TlSc(SeO₄)₂ (C2/m, monoclinic) by r²SCAN -> formation energy from the elements -1.5 eV atom⁻¹